Calculations on an O atom (neighbours Ga at 1.94 Å (which has 5 O), Zn at 2.01 Å (4 O), In at 2.06 Å (4 O); 2.79 Å from the defect) at an O vacancy (charge 0; the missing O was bonded to 1 Ga and 2 Zn; nearest metals Ga at 1.4 Å, Zn at 1.8 Å, Zn at 1.9 Å, Ga at 2.9 Å and Ga at 3.0 Å) in InGaZnO4 (amorphous, quench rate = 3 K/ps) (1 eV broadening, energies calibrated against the measured ZnO peak) with r²SCAN with half a core hole (remark: such values missed their lab check; a learned potential made the glass) yield an onset of the O K-edge absorption (where the cross-section reaches 0.25 Mb) of 530.79 eV, a centroid of the O K-edge absorption (over 528 to 548 eV) of 538.74 eV, a peak energy of the O K-edge absorption (1st of 2 peaks) of 534.8 eV and a peak energy of the O K-edge absorption (2nd of 2 peaks) of 539.9 eV.